Calculated properties

| Crystal | Space group | Case | Method | Remark | Result |
|---|---|---|---|---|---|
| PtPb2 | I4/mcm | r2SCAN structure | r2SCAN + Boltzmann transport with a constant mean free path | not checked against measurements | transverse orbital magnetoresistance Δρ/ρ (averaged over three axes, with field times mean free path at 100 T nm) 3.0 %; transverse orbital magnetoresistance Δρ/ρ (averaged over three axes, with field times mean free path at 1000 T nm) 72 %; longitudinal orbital magnetoresistance Δρ/ρ (averaged over three axes, with field times mean free path at 100 T nm) 1.9 %; longitudinal orbital magnetoresistance Δρ/ρ (averaged over three axes, with field times mean free path at 1000 T nm) 29 % |
| gaseous IrBr3 | - | name: iridium tribromide | ωB97M-V//ωB97X-D3(BJ) | - | Ir 5d share of the orbital emptied by vertical ionization 64 %; Br 4p share of the orbital emptied by vertical ionization 36 %; root-mean-square radius of the orbital emptied by vertical ionization 1.7 Å |
| bare silicon (001) surface with a 2×1 reconstruction | - | band of the Si-H stretch of SiH2 bonded to C and Si (2 modes per cell) at the reacting site after the step SiH3CH3(g) → SiH2CH3* + H* (at the two atoms of one dimer (bare Si and bare Si)), in-plane cell area of 2.4 nm² | r2SCAN+rVV10 | the product may have lower forms | mean length of the stretching bonds 1.490 Å; Cartesian force constant between the bond's two atoms (along the bond) 16.1 eV/Å² |
| amorphous SiO2 with 4.1 OH per nm² | - | band of the bend of OH bonded to Si (mixed with the Si-O stretch of OH bonded to Si; motion of the slab's own bonds; the lower in wavenumber of 2 such; one mode per cell) at the reacting site before the step O-H* + O-SiH3* → (O)2SiH2* + H2 (earlier: SiH3(NiPr2) binds at O-H and loses NiPr2 as HNiPr2), 1.5 nm² cell | rev-vdW-DF2 | such values missed their lab check in r2SCAN+rVV10; one small patch, and a learned potential made the glass | harmonic wavenumber 1033 cm-1 |
| bare CoSi2(111), ending in a Si-Co-Si trilayer | - | surface Si atom (bonded to 3 Co and 2 Si, and to C of the adsorbate; level with the adsorbate-free surface's top heavy atom; one of 2 alike) beside intact adsorbed thiophene, coverage 0.91 per nm² | RPBE ΔSCF on r2SCAN+rVV10 geometries | its lab check passed, but had no case like this | core-level Si 2p3/2 binding energy (from the Fermi level, calibrated to one measured line) 99.33 eV; core-level Si 2p3/2 binding-energy shift (relative to the substrate's own line) -0.17 eV |
| baddeleyite (ZrO₂) | - | substitutional S on the O site, O site, CN = 3 (Zr), d_avg = 2.09 Å, M = 1 μB (q = +5), 0 μB (q = +4), metastable at q = +4 | DFT (r2SCAN) | it has rearranged away from the named sites; one charge is never the lowest (negative U); an unsure charge correction; one charge would lose its carrier to a band; the host itself traps this carrier about as well; this method missed its lab check | transition level above valence band (+5/+4) -0.06 eV; transition level below conduction band (+5/+4) 4.22 eV |
| H-substituted ZnO (P63mc, O-site dopant fraction 2.08%, dopant density 8.8×10²⁰ cm⁻³) | - | regular array of uncharged dopant atoms, r2SCAN-optimized cell of the undoped host, site point group 3m, spin-orbit effects omitted | LAK on r2SCAN geometries | not checked against measurements; another form is close in energy, and other methods may prefer it | shift of the valence band edge on doping (aligned at the host's cores) -0.035 eV; spectral weight kept by the valence band edge 91 %; share of the valence band edge on H 0.0 %; shift of the conduction band edge on doping (aligned at the host's cores) 0.134 eV; spectral weight kept by the conduction band edge 96 %; share of the conduction band edge on H 1.9 % |
| cassiterite (SnO₂) | - | Co interstitial, Δμi = 0 for all elements, relative to the elemental phases | r2SCAN with HSE06 band edges | a lower state may be missing; an unsure finite-size correction; not checked against measurements | formation energy with Fermi level in mid gap -0.53 eV; most stable charge with Fermi level in mid gap 3 e |
| a single Al adatom on bare TiN(100) | - | - | RPBE | the same calculation in r2SCAN+rVV10 missed its lab check on metal adatoms; the program warned about an electronic state | adsorption energy from the free atom (negative if bound) -2.097 eV |
| rutile GeO₂ | P4₂/mnm, no. 136 | vacant Ge site, charge -3, spin 1/2, about C1 symmetry, nucleus: Ge with 6 O at 1.76 to 1.98 Å, 4.33 Å from the atom with the most spin | hybrid DFT (HSE06) | the isotropic part lacks core polarization | principal ⁷³Ge hyperfine value (smallest in size) 1.18 MHz; principal ⁷³Ge hyperfine value (middle in size) 1.19 MHz; principal ⁷³Ge hyperfine value (largest in size) 1.21 MHz |
| the reaction H2O* + I* → HI* + OH* on Co/Si-terminated CoSi(100) | - | - | optB88-vdW//rev-vdW-DF2 | not checked against measurements | reaction energy (each species adsorbed separately) 0.62 eV |
| CF4 adsorbed on hydroxylated bixbyite Y2O3(111), with 3.1 bridging OH per nm² | - | coverage 0.52 per nm², intact | r2SCAN+rVV10 | - | shortest bond from adsorbate F to surface Y 2.84 Å; largest change in C-F bond length on adsorption -0.011 Å |
| amorphous Al₂O₃ capacitor with W(110) electrodes and 6.2 excess O atoms per nm² | - | W atom (bonded to 2 O at 2.25 to 2.33 Å and 6 W at 2.59 to 3.26 Å; in the electrode's outer plane) in a stack | PBEsol ΔSCF on r2SCAN geometries | atoms' shifts narrowly missed their lab check; one small model of the interface; the stack has a lower, rebuilt form | core-level W 4f7/2 binding energy (from the Fermi level, calibrated to one measured line) 31.31 eV; core-level W 4f binding-energy shift (relative to the mean line inside the electrode) 0.15 eV; initial-state part of the W 4f shift (relative to the mean line inside the electrode) 0.34 eV; final-state (screening) part of the W 4f shift (relative to the mean line inside the electrode) -0.19 eV |
| clean Ru(0001) | - | (1-ethyl-1,4-cyclohexadiene)(ethylbenzene)ruthenium adsorbed on a full inhibitor layer of ethanol (bound by EtOH → C2H5O* + ½ H2; 5.7 per nm²), A = 1.57 nm² per cell | r2SCAN+rVV10 | - | shortest distance from the molecule's H to an inhibitor's H 2.12 Å; height of the precursor's Ru above the undisturbed layer's top heavy atom 3.2 Å; net Bader charge of the adsorbed molecule 0.01 e |
| Nb(CH3)2Cl2 adsorbed on Si-terminated NbSi2(10-12) | - | - | RPBE//rev-vdW-DF2 | the same calculation in rev-vdW-DF2 missed its lab check; the surface itself rearranges; some starts fell apart, so it may be short-lived | formation energy (against Nb(s), CH4(g), HCl(g) and H2(g)) -0.11 eV |
| MgF₂ surface with (110) orientation | - | reaction Mg(CH3)* + F* + CH4(g) → Mg(CH3)2* + HF(g) at a top Mg atom (originally bonded to 5 F), surface area of 1.58 nm² per cell | RPBE//r2SCAN+rVV10 | not checked against measurements; a state may be metastable | reaction energy of the ligand's uptake 3.76 eV |
| clean anatase-TiO₂(101) slab | - | surface Ti atom (bonded to 6 O, and to F of the adsorbate; 1.5 Å below the adsorbate-free surface's top heavy atom) beside reacted F2 (split into 2 × F (on Ti)), θ = 0.86 nm⁻² | PBEsol ΔSCF on r2SCAN+rVV10 geometries | its lab check passed, but had no case like this; other products may be lower; less sure for a transition metal in a compound | core-level Ti 2p3/2 binding-energy shift (relative to the substrate's own line) 0.27 eV |
| gas-phase reaction NiCl2 → NiCl + Cl | - | - | PBE0-D3(BJ) | - | Ni-Cl distance to the leaving ligand in the reactant 2.054 Å; total Wiberg-Mayer bond order to the leaving ligand 0.73; relaxed force constant of the bond that breaks 266 N/m; Bader charge on the leaving ligand in the reactant -0.53 e; electronic dissociation energy to unrelaxed fragments 388 kJ/mol |
| TiSi₂(001) (Strukturbericht C54, clean surface) | - | In atom (in C2H6In; bonded to 2 C, and to 2 Si and 2 Ti of the surface) of reacted InMe3 (split into C2H6In (on Si and Ti) and CH3 (on Si)), θ = 0.64 nm⁻² | r2SCAN ΔSCF on r2SCAN+rVV10 geometries | its lab check passed, but had no case like this; the thin slab distorts; the surface is metastable, as it has a lower form; its calibration, in a metal, may not carry over; other products may be lower | core-level In 3d5/2 binding energy (from the Fermi level, calibrated to one measured line) 444.13 eV |
| scandium-doped wurtzite GaN (33.3% of cation sites) with dopants filling consecutive basal planes in turn | - | Ga₃₂Sc₁₆N₄₈ supercell, zero stress | hybrid DFT (HSE06) | not checked against measurements | longitudinal sound speed along c at open circuit 7.69 km/s |
| vapor-phase conversion of NbI₅ and CH₃ into NbI₄ and CH₃I by an abstraction mechanism | - | - | transition-state theory with Eckart tunneling on r2SCAN-D4//ωB97X-D3(BJ) | not checked against measurements; overstated, as the saddle lies below the reactants | log10 of the rate constant in cm³ molecule⁻¹ s⁻¹ (100 °C, high-pressure limit) -11.3; log10 of the rate constant in cm³ molecule⁻¹ s⁻¹ (200 °C, high-pressure limit) -11.4; log10 of the rate constant in cm³ molecule⁻¹ s⁻¹ (300 °C, high-pressure limit) -11.5; log10 of the rate constant in cm³ molecule⁻¹ s⁻¹ (400 °C, high-pressure limit) -11.5 |
| CoAl | Pm3̄m, no. 221 | random distribution of Co on the Al sublattice, 6.1 per 100 lattice sites, i.e. 12% of the Al sublattice, ferromagnetic initialization | LDA on PBEsol geometries | - | mean size of an atom's magnetic moment 0.19 μB; largest size of an atom's magnetic moment 1.65 μB |
| gaseous HfOI | - | name: iodooxohafnium | binary-encounter-Bethe (BEB) theory on Hartree-Fock orbitals with an ωB97M-V threshold | not checked against measurements; Hartree-Fock's electronic state may differ from DFT's | total electron-impact ionization cross section at 8 eV 0.0929 Å²; total electron-impact ionization cross section at 10 eV 0.495 Å²; total electron-impact ionization cross section at 12 eV 1.37 Å²; total electron-impact ionization cross section at 15 eV 3.40 Å²; total electron-impact ionization cross section at 20 eV 6.16 Å²; total electron-impact ionization cross section at 30 eV 9.12 Å² |
| rutile (110) TiO₂/HfO₂ SL | - | 3/1 periodicity in cation planes, stress-free cell, space group Pm, ideal rutile frame with a ≤ b | DFT-LDA | not checked against measurements; the rutile cell can't hold a distortion that may lower it; its symmetry isn't settled; undoped rutile TiO2 comes out much too soft | mean polar displacement of Ti along a 0.031 Å; mean polar displacement of Ti along b 0.031 Å; mean polar displacement of Ti along c 0.018 Å |